[r2SCAN] amorphous BScO3 on GaN (remark: a learned potential made the glass): insulator density = 2.600 g/cm^3, electronic dielectric constant of the gate insulator = 2.929
[r2SCAN] a-B0.8Mg0.2O1.4 deposited on GaN (remark: a learned potential made the glass): insulator density = 1.877 g/cm^3, electronic dielectric constant of the gate insulator = 2.125